{"compound": "A15 V3Pd", "space_group": "Pm-3n", "system": "In substituting for V, 1 in 24", "method": "r2SCAN meta-GGA", "lattice constant a [Å]": 4.805, "mean distance from the doped site to its 14 nearest neighbours [Å]": 2.847, "change in volume per atom [%]": 1.517}
{"compound": "(010)-oriented Hg2SeTe surface", "space_group": "Pmn2_1", "system": "9.0 Å slab", "method": "HSE06 hybrid DFT", "electron affinity [eV]": 4.29}
{"compound": "Y3Sc2", "space_group": "C2/c", "method": "DFT (PBEsol)", "remark": "without LO-TO splitting", "highest zone-center phonon [cm⁻¹]": 182}
{"compound": "Ta3Ni", "space_group": "Pm-3n", "method": "BLYP", "density of states within about 0.4 eV of the Fermi level [states/eV per atom]": 1.023}
{"compound": "wadsleyite (Mg2SiO4)", "system": "Pb(Si) defect, 1 out of 8", "method": "DFT-LDA", "remark": "doubtful: it includes the strain energy of another functional's geometry", "substitution energy [eV]": 7.25}
{"compound": "BaNbRhAs2", "space_group": "I-4m2", "system": "(100) surface, 12.2 Å film", "method": "DFT (PBEsol)", "work function [eV]": 3.88}
{"compound": "Au3Ag12In", "space_group": "P4/mmm", "system": "neutral Au vacancy (site 1 of 2), 32-atom cell, from the pure elements", "method": "r2SCAN meta-GGA", "formation energy [eV]": 1.05}
{"compound": "ZrTa2Ru4Ga", "space_group": "C2/m", "method": "r2SCAN meta-GGA", "volume [Å³ per atom]": 15.5}